Computed values

## low-density amorphous InGaZnO₄ (4.75 g/cm³), Zn atom (neighbours O at 1.92 and 1.94 Å; H at 1.53 Å; nearest metal Zn at 2.87 Å; 1.53 Å from the defect) at an O vacancy holding one H (charge -1; as H on metal; the missing O was bonded to 2 In and 1 Zn; nearest metals In at 1.4 Å, In at 2.4 Å, Zn at 2.6 Å, Ga at 3.1 Å and In at 3.7 Å)
r2SCAN results
remark: such values missed their lab check; a learned potential made the glass; metals trap two of the electrons, and in HSE06 such forms are almost never as stable as charge +1
⁶⁷Zn quadrupole coupling constant (C_Q): 51.8 MHz
quadrupolar asymmetry parameter η_Q: 0.63

## In-Ga-Zn oxide (amorphous, 5:1:6 metal atomic ratio), Zn atom (bonded to 4 O; 3.31 Å from the defect) at interstitial H (charge +1; as a hydroxyl; nearest metals Zn at 2.5 Å, Zn at 2.6 Å, In at 2.7 Å, In at 3.0 Å and Zn at 3.3 Å)
HSE06 on r2SCAN geometries results
remark: such values missed their lab check; a learned potential made the glass
⁶⁷Zn quadrupole coupling constant (C_Q): -21.4 MHz

## In-Ga-Zn oxide (amorphous, 1:1:2 metal atomic ratio), Zn atom (bonded to 4 O; 3.85 Å from the defect) at an O vacancy (charge 0; the missing O was bonded to 1 In, 1 Ga and 1 Zn; nearest metals Ga at 1.4 Å, In at 1.8 Å, Zn at 2.4 Å, Zn at 3.2 Å and Zn at 3.3 Å)
r2SCAN results
remark: such values missed their lab check; a learned potential made the glass
⁶⁷Zn quadrupole coupling constant (C_Q): -13.3 MHz
quadrupolar asymmetry parameter η_Q: 0.50

## In-Ga-Zn oxide (amorphous, 2:1:2 metal atomic ratio), Zn atom (bonded to 4 O; 3.57 Å from the defect) at an O vacancy (charge +2; the missing O was bonded to 1 In and 2 Ga; nearest metals Ga at 2.6 Å, In at 2.7 Å, Ga at 2.8 Å, Zn at 3.3 Å and Ga at 3.3 Å)
r2SCAN results
remark: such values missed their lab check; a learned potential made the glass
⁶⁷Zn quadrupole coupling constant (C_Q): -10.7 MHz
quadrupolar asymmetry parameter η_Q: 0.74

## In-Ga-Zn oxide (amorphous, 3:1:2 metal atomic ratio), Zn atom (bonded to 4 O at 1.98 to 2.14 Å), defect-free, melt-quenched sample 3
HSE06 on r2SCAN geometries results
remark: such values missed their lab check; a learned potential made the glass
⁶⁷Zn quadrupole coupling constant (C_Q): 31.3 MHz

## amorphous InZnO_x (In/Zn = 1/3), Zn atom (bonded to 4 O; 3.62 Å from the defect) at an O vacancy (charge 0; the missing O was bonded to 4 Zn; nearest metals Zn at 1.5 Å, Zn at 1.9 Å, Zn at 2.2 Å, Zn at 2.3 Å and Zn at 3.3 Å)
r2SCAN results
remark: such values missed their lab check; a learned potential made the glass; includes a lasting rearrangement of the glass
⁶⁷Zn quadrupole coupling constant (C_Q): -17.7 MHz
quadrupolar asymmetry parameter η_Q: 0.89

## In-Ga-Zn oxide (amorphous, 1:3:2 metal atomic ratio), Zn atom (bonded to 4 O; 2.93 Å from the defect) at an O vacancy (charge +2; the missing O was bonded to 3 Ga; nearest metals Ga at 2.3 Å, Ga at 2.6 Å, Ga at 2.8 Å, Ga at 2.8 Å and Zn at 2.9 Å)
LAK on r2SCAN geometries results
remark: such values missed their lab check; a learned potential made the glass
⁶⁷Zn quadrupole coupling constant (C_Q): 28.4 MHz

## amorphous In-Ga-Zn oxide (In:Ga:Zn = 4:2:3), Zn atom (bonded to 4 O at 1.92 to 2.08 Å), defect-free, quenched sample 1
r2SCAN results
remark: such values missed their lab check; a learned potential made the glass; the sign means little, as η is near 1
⁶⁷Zn quadrupole coupling constant (C_Q): 20.5 MHz
quadrupolar asymmetry parameter η_Q: 0.91

## amorphous In-Ga-Zn oxide (In:Ga:Zn = 1:1:4), Zn atom (neighbours O at 1.89, 1.91 and 1.92 Å; nearest metal Zn at 2.85 Å; 2.32 Å from the defect) at an O vacancy (charge +2; the missing O was bonded to 1 In, 1 Ga and 1 Zn; nearest metals In at 2.2 Å, Zn at 2.3 Å, Ga at 2.8 Å, Zn at 3.1 Å and Zn at 3.4 Å)
r2SCAN results
remark: such values missed their lab check; a learned potential made the glass
⁶⁷Zn quadrupole coupling constant (C_Q): 51.6 MHz
quadrupolar asymmetry parameter η_Q: 0.12

## amorphous In-Zn oxide (In:Zn = 2:1), Zn atom (bonded to 4 O; 2.60 Å from the defect) at interstitial H (charge -1; as a hydroxyl; nearest metals Zn at 2.6 Å, In at 2.7 Å, In at 2.8 Å, Zn at 2.9 Å and In at 3.1 Å)
HSE06 on r2SCAN geometries results
remark: such values missed their lab check; a learned potential made the glass; it may ionize in a larger cell; metals trap two of the electrons, and in HSE06 such forms are almost never as stable as charge +1
⁶⁷Zn quadrupole coupling constant (C_Q): 31.5 MHz

## In-Ga-Zn oxide (amorphous, 2:1:3 metal atomic ratio), Zn atom (bonded to 4 O; 2.44 Å from the defect) at an O vacancy holding one H (charge +1; as H on metal; the missing O was bonded to 2 In and 2 Zn; nearest metals In at 1.9 Å, Zn at 1.9 Å, In at 2.4 Å, Zn at 2.4 Å and Zn at 3.7 Å)
HSE06 on r2SCAN geometries results
remark: such values missed their lab check; a learned potential made the glass
⁶⁷Zn quadrupole coupling constant (C_Q): 19.7 MHz

## amorphous In-Ga-Zn oxide (In:Ga:Zn = 2:2:1), Zn atom (bonded to 5 O; 2.50 Å from the defect) at interstitial H (charge +1; as a hydroxyl; nearest metals Ga at 2.3 Å, Ga at 2.3 Å, Zn at 2.4 Å, Zn at 2.5 Å and In at 2.6 Å)
LAK on r2SCAN geometries results
remark: such values missed their lab check; a learned potential made the glass; includes a lasting rearrangement of the glass
⁶⁷Zn quadrupole coupling constant (C_Q): -22.8 MHz

## In-Ga-Zn oxide (amorphous, 3:2:1 metal atomic ratio), Zn atom (bonded to 4 O; 2.47 Å from the defect) at an O vacancy holding one H (charge +1; as H on metal; the missing O was bonded to 2 In, 1 Ga and 1 Zn; nearest metals Ga at 1.9 Å, Zn at 2.5 Å, In at 2.7 Å, In at 3.1 Å and In at 3.6 Å)
LAK on r2SCAN geometries results
remark: such values missed their lab check; a learned potential made the glass
⁶⁷Zn quadrupole coupling constant (C_Q): 34.6 MHz

## amorphous In-Ga-Zn oxide (In:Ga:Zn = 1:4:1), Zn atom (bonded to 4 O at 1.87 to 2.07 Å), defect-free, quenched sample 1
r2SCAN with semicore states results
remark: such values missed their lab check; a learned potential made the glass
⁶⁷Zn quadrupole coupling constant (C_Q): 27.0 MHz

## amorphous Ga-Zn oxide (Ga:Zn = 5:1), Zn atom (bonded to 4 O; 2.46 Å from the defect) at an O vacancy (charge 0; the missing O was bonded to 2 Ga and 1 Zn; nearest metals Ga at 1.6 Å, Ga at 1.8 Å, Zn at 2.5 Å, Ga at 3.0 Å and Ga at 3.3 Å)
HSE06 on r2SCAN geometries results
remark: such values missed their lab check; a learned potential made the glass
⁶⁷Zn quadrupole coupling constant (C_Q): 25.9 MHz

## In-Ga-Zn oxide (amorphous, 1:3:6 metal atomic ratio), Zn atom (bonded to 4 O; 2.65 Å from the defect) at interstitial H (charge -1; as a hydroxyl; nearest metals Ga at 2.4 Å, Zn at 2.6 Å, In at 2.7 Å, In at 2.7 Å and Zn at 3.0 Å)
LAK on r2SCAN geometries results
remark: such values missed their lab check; a learned potential made the glass; metals trap two of the electrons, and in HSE06 such forms are almost never as stable as charge +1
⁶⁷Zn quadrupole coupling constant (C_Q): -13.5 MHz

## amorphous GaZnO_x (Ga/Zn = 1/2), Zn atom (bonded to 4 O at 1.91 to 2.01 Å), defect-free, melt-quenched sample 1
r2SCAN results
remark: such values missed their lab check; a learned potential made the glass
⁶⁷Zn quadrupole coupling constant (C_Q): 14.0 MHz
quadrupolar asymmetry parameter η_Q: 0.48

## amorphous InZnO_x (In/Zn = 1/2), Zn atom (bonded to 4 O and 1 H; to 5 O without the defect; 1.94 Å from the defect) at an O vacancy holding one H (charge +1; as H on metal; the missing O was bonded to 1 In and 2 Zn; nearest metals Zn at 1.9 Å, In at 2.0 Å, Zn at 2.0 Å, In at 3.2 Å and Zn at 3.3 Å)
HSE06 on r2SCAN geometries results
remark: such values missed their lab check; a learned potential made the glass
⁶⁷Zn quadrupole coupling constant (C_Q): -10.7 MHz

## In-Ga-Zn oxide (amorphous, 10:1:1 metal atomic ratio), Zn atom (bonded to 4 O; to 5 O without the defect; 2.27 Å from the defect) at an O vacancy (charge +2; the missing O was bonded to 3 In and 1 Zn; nearest metals Zn at 2.3 Å, In at 2.3 Å, In at 2.4 Å, In at 2.7 Å and Zn at 3.1 Å)
r2SCAN results
remark: such values missed their lab check; a learned potential made the glass
⁶⁷Zn quadrupole coupling constant (C_Q): 22.9 MHz
quadrupolar asymmetry parameter η_Q: 0.59

## amorphous In-Ga-Zn oxide (In:Ga:Zn = 4:1:1), Zn atom (bonded to 5 O; 3.89 Å from the defect) at interstitial H (charge -1; as H on metal; nearest metals Zn at 1.7 Å, Ga at 1.7 Å, Zn at 2.3 Å, Zn at 2.7 Å and Ga at 3.1 Å)
HSE06 on r2SCAN geometries results
remark: such values missed their lab check; a learned potential made the glass; usually not the lowest form at this charge
⁶⁷Zn quadrupole coupling constant (C_Q): -22.7 MHz

## amorphous GaZnO_x (Ga/Zn = 1/1), Zn atom (bonded to 4 O; 3.03 Å from the defect) at an O vacancy holding one H (charge -1; as H on metal; the missing O was bonded to 1 Ga and 3 Zn; nearest metals Ga at 1.5 Å, Zn at 1.7 Å, Zn at 1.8 Å, Zn at 2.0 Å and Ga at 3.3 Å)
LAK on r2SCAN geometries results
remark: such values missed their lab check; a learned potential made the glass; metals trap two of the electrons, and in HSE06 such forms are almost never as stable as charge +1; the sign means little, as η is near 1
⁶⁷Zn quadrupole coupling constant (C_Q): -23.3 MHz

## In-Ga-Zn oxide (amorphous, 2:1:1 metal atomic ratio), Zn atom (bonded to 4 O; 2.25 Å from the defect) at interstitial H (charge +1; as a hydroxyl; nearest metals Zn at 2.3 Å, Zn at 2.3 Å, In at 2.6 Å, Ga at 2.8 Å and In at 3.0 Å)
HSE06 on r2SCAN geometries results
remark: such values missed their lab check; a learned potential made the glass
⁶⁷Zn quadrupole coupling constant (C_Q): -8.9 MHz

## amorphous InZnO_x (In/Zn = 1/5), Zn atom (bonded to 5 O at 2.02 to 2.28 Å), defect-free, melt-quenched sample 2
r2SCAN with semicore states results
remark: such values missed their lab check; a learned potential made the glass
⁶⁷Zn quadrupole coupling constant (C_Q): 17.7 MHz